compound & space group & case & method & result & experiment \\
\hline
Sc$_2$OSe$_2$ & C2/m & - & derived from r2SCAN and from diffusion Monte Carlo on cohesion (with LDA's fixed nodes) & DMC cohesive energy density 0.279 eV/Å³ & - \\
IrGe & Pnma & (001) surface & r2SCAN & work function 4.67 eV & - \\
Ta$_3$Ga$_2$(1 0 0) & P4/mbm & - & r2SCAN & work function 4.06 eV & - \\
ReCo$_2$ & Fd$\bar{3}$m & - & r2SCAN & V/N 11.8 A^3/atom & - \\
Ba$_2$Sc$_2$O$_5$ & Ima2 & - & r2SCANh & calculated energy band gap 3.99 eV & - \\
Ti$_3$Si$_2$(1 0 0) & P4/mbm & - & r2SCAN & specific surface energy 2.38 J/m2 & - \\
HfSe$_2$S & P2$_1$/m & - & HSE06 & calculated energy band gap 0.81 eV & - \\
NbV2C & Cmcm & - & r2SCAN & V/N 11.9 A^3/atom & - \\
BaBi2W2Mo2O16 & C2/c & no spin & r2SCAN+rVV10 & V/N 14.1 A^3/atom & - \\
Ti2ReB2 & P4/mbm & - & PBEsol+DMFT at 600 K with a fixed double counting & magnetic-ion contribution to the states at the poorer edge of the DMFT gap (0 if there is no gap or a wide band sets it) 0.00 % & - \\
MgBeTe2 & I-42d & - & HSE06 & calculated energy band gap 2.86 eV & - \\
gamma′-Ni3Al & Pm-3m & - & r2SCAN & bulk modulus 203 GPa & bulk modulus 174 GPa \\